Simulation summary

We ran r2SCAN on Eu<sub>2</sub>Tc<sub>2</sub>O<sub>7</sub> pyrochlore and found that its interband ε2 (3 eV) is 1.5 and its interband ε2 (5 eV) is 5.0. We ran r2SCAN on W<sub>10</sub>Si<sub>3</sub>B<sub>3</sub> (Fmm2) and found that its interband ε2 (0.5 eV) is 165, its interband ε2 (0.75 eV) is 91, its interband ε2 (1 eV) is 62, its interband ε2 (1.25 eV) is 41, its interband ε2 (1.5 eV) is 33 and its interband ε2 (2 eV) is 21.